DFT results

Q: What does DFT (LDA) give for Al2NiSr in Cmcm, No. 63?
A: The DOS near E_F (about ±0.2 eV) is 0.507 states/eV per atom.